First-principles data

| crystal | symmetry | system | method | remark | result |
|---|---|---|---|---|---|
| alpha-TiAu | - | Pd-on-Au substitution (PdAu), 1 in 16 | PET-OMat-S (machine-learned potential) | - | ΔE_sub -0.19 eV |
| MnP-type PdSi | Pnma | Co substituting for Pd, 1 in 16 | r2SCAN | - | average DOS within approximately ±0.4 eV of the Fermi level 0.263 states/eV per atom |
| monoclinic SrYCuSe₃ | P2₁/m, no. 11 | - | r2SCAN | doubtful | hole effective mass (harmonic mean over directions) 0.885 m_e |
| TaTe5 | Cmcm | neutral Ta-on-Te antisite (2-fold site), 36-atom cell, Ta-rich | optB88-vdW | doubtful: it includes the strain energy of another functional's geometry | formation energy 1.33 eV |
| (100) orthorhombic Zr₂TiGeO₈ surface | Cmmm, no. 65 | 9.9 Å film | rigid-ion Morse (force field) | - | surface energy σ 2.16 J m-2 |
| (101) tetragonal Ir₂AuSi₂ surface | I4/mmm, no. 139 | 10.4 Å film | optB88-vdW | - | E_vac − EF 4.50 eV |
| tetragonal Mg₃TaIr₄ | P4/mmm, no. 123 | neutral Mg vacancy (VMg) (site 1 of 3), 32-atom cell, from the pure elements | PET-OMat-S (machine-learned potential) | - | formation energy 3.34 eV |
| Mg4Rh7As6 | Im-3m | Mn substituting for Mg, 1 in 8 | HSE06 | - | average DOS within approximately ±0.4 eV of the Fermi level 0.258 states/eV per atom; spin polarisation near the Fermi level -0.68 %; total magnetic moment per cell 4.468 μ_B; maximum local spin moment 4.548 μ_B |